Calculations on Ba2YBiO6 (space group R-3) with r²SCAN yield an αe of 2.29, an electron polaron binding energy of 123 meV, a conduction-band polaron mass of 0.85 m_0, a hole polaron coupling constant (Froehlich alpha) of 5.86 and a mean energy of the longitudinal polar phonons of 52 meV.
Calculations on Ca5TaN5 (space group Pbcm) with r²SCAN (remark: without LO-TO splitting) yield a maximum zone-center phonon frequency (no LO-TO splitting) of 829 1/cm.
Calculations on electron carriers in AgCuCdSiSe4 (space group I-4) with HSE06 + SOC yield a thermoelectric power at 900 K and a carrier density of 1e+18 cm⁻³ of -391 μV K⁻¹, a thermoelectric power at 900 K and a carrier density of 1e+19 cm⁻³ of -204 μV K⁻¹ and a thermoelectric power at 900 K and a carrier density of 1e+20 cm⁻³ of -76 μV K⁻¹.
Calculations on electron carriers in MgZn2(AsO4)2 (space group P21/c) with HSE06 + SOC yield a thermoelectric power at 900 K and a carrier density of 1e+18 cm⁻³ of -518 μV K⁻¹, a thermoelectric power at 900 K and a carrier density of 1e+19 cm⁻³ of -321 μV K⁻¹ and a thermoelectric power at 900 K and a carrier density of 1e+20 cm⁻³ of -142 μV K⁻¹.
With r²SCAN + SOC, we obtain for Mg4GeSi (space group P4/mmm) (remark: The undoped crystal's own electrons and holes change the coefficient by 10 μV/K or more up to 10¹⁹ per cm³ at 600 K and up to 10²⁰ at 900 K, and the second set's often at heavier doping and lower temperature too. Those values hang on the gap, and on giving electrons and holes the same relaxation time. r2SCAN usually makes a gap too narrow. HSE06 gives these bands a gap of 0.39 eV) an intrinsic σ/τ along the a axis at 300 K of 0.0050 ×10¹⁸ per Ω m s, an intrinsic σ/τ along the a axis at 600 K of 0.29 ×10¹⁸ per Ω m s, an intrinsic σ/τ along the a axis at 900 K of 1.6 ×10¹⁸ per Ω m s, a σc/τ (undoped, 300 K) of 0.0065 ×10¹⁸ per Ω m s, a σc/τ (undoped, 600 K) of 0.34 ×10¹⁸ per Ω m s and a σc/τ (undoped, 900 K) of 1.7 ×10¹⁸ per Ω m s.
With r²SCAN, we obtain for MgPd5P (space group P4/mmm) a superconducting critical temperature Tc at μ* = 0.10 of 0.00 K and a superconducting critical temperature Tc at μ* = 0.16 of 0.00 K.
With r²SCAN, we obtain for Ba2CrN3 (space group P-1) (at 300 K) a lattice thermal conductivity along the a axis within a single 100 nm grain of 1.7 W m-1 K-1, a lattice thermal conductivity along the b axis within a single 100 nm grain of 2.0 W m-1 K-1 and a c-axis lattice thermal conductivity of a single 100 nm grain of 2.1 W m-1 K-1.
With r²SCAN, we obtain for PdF4 (space group Fdd2) a hole polaron coupling constant (Froehlich alpha) of 1.78 and a mean energy of the longitudinal polar phonons of 67 meV.